DFT results

CsRb2Mg2Cl7 (I4/mmm) by HSE06 → calculated VBM–CBM gap 6.08 eV